Calculated properties

crystal  symmetry  system  method  remark  result
orthorhombic Ti$_{3}$VSiC$_{2}$  Cmcm  in the HfTi$_{3}$SiC$_{2}$ lattice  DFT (r2SCAN)  -  density of states N(E) averaged over approximately E$_{F}$ ± 0.4 eV 0.469 states/eV per atom
trigonal TiMo$_{3}$S$_{6}$Te$_{2}$  P3m1  (0001) plane strained biaxially by +1.6%, remaining dimensions unchanged  HSE06+D3(BJ)  -  density of states N(E) averaged over approximately E$_{F}$ ± 0.4 eV 0.155 states/eV per atom
monoclinic Cu$_{4}$SiGeTe$_{6}$  Cm  (100) plane strained biaxially by -2.4%, remaining dimensions unchanged  DFT (r2SCAN)  -  density of states N(E) averaged over approximately E$_{F}$ ± 0.4 eV 0.186 states/eV per atom; strain energy per atom 13.68 meV/atom; ⟨σ$_{∥}$⟩ (tension positive) -3.682 GPa
MgNi2Te3  P6322  +1.6% biaxial strain in the (0001) plane  SCAN  -  density of states N(E) averaged over approximately E$_{F}$ ± 0.4 eV 0.583 states/eV per atom
Fe2InSi  P4/mmm  spins alternating (110) planes  HISS  -  density of states N(E) averaged over approximately E$_{F}$ ± 0.4 eV 0.485 states/eV per atom; maximum spin magnetic moment on a single atom 2.337 μB
PdPt6Au2In3  P3m1  -  DFT (LDA)  -  density of states N(E) averaged over approximately E$_{F}$ ± 0.4 eV 0.434 states/eV per atom
monoclinic Hf$_{4}$ZrS$_{8}$Te$_{2}$  C2/m  under 1 GPa pressure  SCAN+rVV10  -  density of states N(E) averaged over approximately E$_{F}$ ± 0.4 eV 0.164 states/eV per atom
trigonal Ti$_{2}$Pt$_{3}$S$_{3}$Se$_{7}$  P3m1  -  DFT (LDA)  -  density of states N(E) averaged over approximately E$_{F}$ ± 0.4 eV 0.291 states/eV per atom
orthorhombic MnAl$_{6}$  Cmcm  applied [001]–[100] shear of +1.2%  DFT-PBEsol  -  density of states N(E) averaged over approximately E$_{F}$ ± 0.4 eV 0.343 states/eV per atom; strain energy per atom 0.381 meV/atom; τ 0.684 GPa
monoclinic Cd$_{3}$Zn$_{3}$SeTe$_{5}$  P2/m  under 4.5 GPa pressure  hybrid DFT (HSE06)  -  density of states N(E) averaged over approximately E$_{F}$ ± 0.4 eV 0.237 states/eV per atom
orthorhombic VNiAs  Pnma  under uniaxial strain of +3% in the [100] direction  MGGAC  -  density of states N(E) averaged over approximately E$_{F}$ ± 0.4 eV 0.563 states/eV per atom
tetragonal Ag$_{2}$AlO$_{4}$  I4$_{1}$/a  in the Ag$_{2}$InO$_{4}$ lattice  DFT-PBEsol  doubtful: the average over energy may be far from the value at the Fermi level itself, and can even change the other way  density of states N(E) averaged over approximately E$_{F}$ ± 0.4 eV 0.535 states/eV per atom
Y5Ti3N8  R-3m  +0.8% uniaxial strain along [1-100]  DFT-PBEsol  -  density of states N(E) averaged over approximately E$_{F}$ ± 0.4 eV 0.271 states/eV per atom; strain energy per atom 0.831 meV/atom; applied uniaxial stress (σ > 0 for tension) 2.705 GPa
cubic CaRhAs  P2$_{1}$3  -  DFT-PBEsol  -  density of states N(E) averaged over approximately E$_{F}$ ± 0.4 eV 0.348 states/eV per atom
Fe3CoPd2Ni6  P4mm  -  DFT (r2SCAN)  -  density of states N(E) averaged over approximately E$_{F}$ ± 0.4 eV 0.616 states/eV per atom; DOS spin polarization near E$_{F}$ -48.40 %; maximum spin magnetic moment on a single atom 3.296 μB
Rh4AuMg3  I41/amd  -  BEEF-vdW  -  density of states N(E) averaged over approximately E$_{F}$ ± 0.4 eV 0.867 states/eV per atom
monoclinic Ag$_{8}$Sn$_{3}$  C2/m  -  DFT-PBEsol  -  density of states N(E) averaged over approximately E$_{F}$ ± 0.4 eV 0.306 states/eV per atom; shear modulus (VRH average) 21.75 GPa; polycrystalline Young's modulus (Hill) 60.68 GPa; Poisson's ratio (Voigt–Reuss–Hill average) 0.395; longitudinal wave speed c$_{L}$ in a polycrystal 3.548 km/s; S-wave velocity of the polycrystalline material 1.477 km/s
TiCoGe  Pnma  -  DFT-PBEsol  -  density of states N(E) averaged over approximately E$_{F}$ ± 0.4 eV 0.771 states/eV per atom
monoclinic TiSiGe  P2/c  -1.5% (010) biaxial strain  DFT (r2SCAN)  -  density of states N(E) averaged over approximately E$_{F}$ ± 0.4 eV 0.349 states/eV per atom; strain energy per atom 6.627 meV/atom; ⟨σ$_{∥}$⟩ (tension positive) -4.769 GPa
tetragonal PtMn  P4/mmm  +1% (100) biaxial strain  HSE03  doubtful: the run may have ended in a false, metastable or unconverged electronic or spin state  density of states N(E) averaged over approximately E$_{F}$ ± 0.4 eV 0.288 states/eV per atom
trigonal SrFeCr$_{2}$O$_{8}$  P-3m1  +2% strain along the [11-20] axis, no transverse cell relaxation  hybrid DFT (HSE06)  -  density of states N(E) averaged over approximately E$_{F}$ ± 0.4 eV 0.148 states/eV per atom; DOS spin polarization near E$_{F}$ -100 %; maximum spin magnetic moment on a single atom 4.055 μB
trigonal AgAuCu$_{3}$In  P3m1  -  HISS  -  density of states N(E) averaged over approximately E$_{F}$ ± 0.4 eV 0.229 states/eV per atom
orthorhombic Pt$_{8}$Cu$_{3}$AgGa$_{4}$  Immm  under 10 GPa pressure  DFT-PBEsol  -  density of states N(E) averaged over approximately E$_{F}$ ± 0.4 eV 0.251 states/eV per atom
tetragonal TiFeN  P4/nmm  uudd state  DFT (r2SCAN)  -  density of states N(E) averaged over approximately E$_{F}$ ± 0.4 eV 0.564 states/eV per atom; maximum spin magnetic moment on a single atom 2.415 μB